RaSnF6 (R-3), neutral Li interstitial, 24-atom cell, from the pure elements; r2SCAN (remark: doubtful: the cell isn't fully relaxed); formation enthalpy -0.49 eV
C₅Ta₃V₂ (C2/m); HISS; near-Fermi-level density of states (DOS, window half-width ≈ 0.4 eV) 0.189 states/eV per atom
AgAlO2 (P63/mmc), Cr substituting for Ag, 1 in 8; r2SCAN; total magnetic moment per cell 5 μB
Pd4NiPt4 (I4/mmm); PET-OMat-S (machine-learned potential); bulk elastic modulus 198 GPa
SnPt2S2Se4 (P3m1), neutral Se vacancy (site 4 of 4), 36-atom cell, from the pure elements; rMS-RPBEl (remark: doubtful: it includes the strain energy of another functional's geometry); formation enthalpy 1.59 eV
HgMg₂SSeTe (Cm); r2SCAN+D3(BJ) (remark: doubtful: it includes the strain energy of another functional's geometry); ΔH_f -1.01 eV per atom
La3Pt4Zn4 (C2/m), Cd substituting for Zn, 1 in 12; r2SCAN; near-Fermi-level density of states (DOS, window half-width ≈ 0.4 eV) 0.499 states/eV per atom
AlMg₂Pd(0001) (P6₃/mmc), film thickness 4.3 Å; r2SCAN+SOC (remark: doubtful); work function φ 2.60 eV
rhombohedral BTO; r2SCAN; average electron effective mass 1.29 m0 [expt.: BaTiO3 (P4mm): electron mass 6.5 m_e]
ordered LaIn₀.₅Ga₀.₅ (P4/mmm), Zn incorporated on the Ga sublattice (Zn_Ga), site fraction 1/8; LDA (remark: doubtful: it includes the strain energy of another functional's geometry); ΔE_sub 0.56 eV
AuRh₃Y₂ (R3̄m), neutral Y-on-Rh antisite defect (Y_Rh), 24-atom simulation cell; v2-sregTM; near-Fermi-level density of states (DOS, window half-width ≈ 0.4 eV) 0.783 states/eV per atom
N₃NbTiW (P3m1); LDA; near-Fermi-level density of states (DOS, window half-width ≈ 0.4 eV) 0.304 states/eV per atom
Ni₂OTi₄ (Fd3̄m), Pt incorporated on the Ni sublattice (Pt_Ni), site fraction 1/8; PBEsol; near-Fermi-level density of states (DOS, window half-width ≈ 0.4 eV) 1.039 states/eV per atom
BaIn2As2 (P2/m), Se substituting for As (site 2 of 4), 1 in 16; r2SCAN; lattice parameter along the a axis 10.35 Å; cell length b 4.381 Å; unit-cell edge length c 13.43 Å; ⟨d⟩ from the doped site to its 3 NNs 2.837 Å; atomic volume change ΔΩ/Ω_0 0.750 %
Y2InGaAl4 (P4/mmm); MACE-MPA-0 (machine-learned potential); energy of mixing ΔE_mix (reference states: YGaAl₂ and YInAl₂, both in space group P4/mmm) 2.230 meV/atom
Rh (rhodium metal) (R3̄m), (0001) surface, film thickness 6.5 Å; rev-vdW-DF2 (remark: doubtful: it includes the strain energy of another functional's geometry); surface energy γ 2.33 J/m2
Al₅Fe₂Ti(1 0 0) (I4/mmm), film thickness 5.9 Å; HSE06; near-Fermi-level density of states (DOS, window half-width ≈ 0.2 eV) 0.235 states/eV per atom; degree of spin polarisation around E_F 0.97 %; maximum site-projected spin moment 2.988 μB
titania-II (Pbcn), Co incorporated on the Ti sublattice (Co_Ti), site fraction 1/8; r2SCAN; theoretical HOMO-LUMO energy gap ΔE_HL 0.647 eV
O₆PdPtSr(112̄0) (P312), film thickness 7.8 Å; PBEsol; surface energy γ 1.30 J/m2
Ag₄AlZn₅(1 1 0) (P4/mmm), film thickness 7.9 Å; r2SCAN+SOC; near-Fermi-level density of states (DOS, window half-width ≈ 0.2 eV) 0.312 states/eV per atom
stannite copper zinc tin sulfide, Se incorporated on the Sn sublattice (Se_Sn), site fraction 1/4; r2SCAN; lattice parameter along the a axis 5.398 Å; unit-cell edge length c 10.87 Å; ⟨d⟩ from the doped site to its 4 NNs 2.487 Å; atomic volume change ΔΩ/Ω_0 -0.057 %
AlAs₂In₃NP (Pmm2); r2SCAN; average nearest-neighbor distance for aluminum atoms 2.385 Å
AgAl₂Ni (P4/mmm), neutral Ni-on-Ag antisite defect (Ni_Ag), relative to the pure elements, supercell of 32 atoms; r2SCAN (remark: doubtful); formation enthalpy -0.60 eV
ordered HfS₁.₂Se₀.₈ (C2/m), Sb incorporated on the Se sublattice (Sb_Se) (site 1 of 2), site fraction 1/12; PBEsol (remark: doubtful: it includes the strain energy of another functional's geometry); ΔE_sub 2.62 eV